First-principles data

1. the aqueous cleavage of the Ge-Si bond of GeH(SiH3)2-SiH3 (a cluster model of SiGe) by OH⁻, 3 further explicit waters, etchant at 1 mol/L, direct path with no adduct: ωB97M-V/SMD//B3LYP-D4 (remark: this method missed its lab check; the change with temperature is unreliable; ωB97M-V's barriers for Ge and SiGe are far above those from measured etch rates) overall free-energy barrier ΔG‡ (80 °C, largest climb from the reactants or any earlier minimum) 137.1 kJ mol⁻¹, log₁₀(k_TST/s⁻¹) per bond (80 °C, [etchant] = 1 M) -7.4
2. aqueous oxidation of the Si-C bond of Si(OH)3-CH3 (a cluster model of a low-k organosilicate) by HO2⁻, 3 extra explicit H2O, [etchant] = 1 M, multistep oxidation pathway: ωB97M-V/SMD//B3LYP-D4 (remark: this method missed its lab check; the change with temperature is unreliable; probably too high, as this functional overestimates saddles with a long O-O bond) overall free-energy barrier ΔG‡ (80 °C, largest climb from the reactants or any earlier minimum) 130.5 kJ mol⁻¹, log₁₀(k_TST/s⁻¹) per bond (80 °C, [etchant] = 1 M) -6.4
3. aqueous oxidation of the Si-Si bond of Si(SiH3)(CH3)(OH)-SiH3 (a cluster model of silicon with carbon) by peracetic acid, 3 extra explicit H2O, [etchant] = 1 M, multistep oxidation pathway: ωB97M-V/SMD//B3LYP-D4 (remark: this method missed its lab check; the change with temperature is unreliable) overall free-energy barrier ΔG‡ (80 °C, largest climb from the reactants or any earlier minimum) 112.5 kJ mol⁻¹, log₁₀(k_TST/s⁻¹) per bond (80 °C, [etchant] = 1 M) -3.8
4. Si-N bond breaking in silicon nitride (modeled by the cluster Si(NHSiH3)3-NH2) by an aqueous etchant of HF plus HCl, with 3 extra water molecules treated explicitly, 1 mol L⁻¹ preassembled etchant, via an associative pathway: ωB97M-V/SMD//B3LYP-D4 (remark: this method missed its lab check; the change with temperature is unreliable; ωB97M-V's Si-N barriers are far below those from measured etch rates) overall free-energy barrier ΔG‡ (80 °C, largest climb from the reactants or any earlier minimum) 35.5 kJ mol⁻¹, per-bond log10 TST rate (rate in s⁻¹) for 1 M preassociated etchant at T = 80 °C 7.6